Compound  Symmetry  System  Functional  Remark  Result  measured
cubic BaSi$_{2}$  -  -1.2% biaxial strain parallel to (001)  HSE06  -  D$_{calc}$ 4.313 g/cc; mean distance to the closest neighbouring atom 2.731 Å; shortest Ba–neighbor distance in the first coordination shell 3.342 Å; first-shell Ba bond distance (max.) 3.392 Å; lattice strain Δd/d$_{0}$ of the (001) planes 1.004 %  unstrained BaSi2 (orthorhombic BaSi2 type, Pnma): density 3.54 g/cm³
MgGeP2  I-42d  +3% biaxial strain in the (001) plane  r²SCAN  -  hole effective mass m$_{h}$* harmonically averaged over directions 0.293 m0; median energy of optical transitions 4.601 eV; E$_{strain}$ 9.632 meV per atom; average in-plane stress (σ$_{xx}$ + σ$_{yy}$)/2 (tensile > 0) 2.308 GPa  -
ordered Mg$_{0.375}$Zn$_{0.625}$S  R3m  -  r²SCAN  -  D$_{calc}$ 3.299 g/cc; mean distance to the closest neighbouring atom 2.351 Å; lattice parameter along the a axis 3.876 Å; c-axis length 76.16 Å; avg. NN distance at the Zn site (4 neighbors) 2.354 Å  -
AgRh$_{7}$  Fm$\bar{3}$m  -  PBEsol  without LO-TO splitting  highest Γ-point phonon frequency 258 cm-1  -